Computed values

We ran PBE on Hg5In2Te8 [I-4m2] and found that its net magnetic moment is 0.00 μB/atom.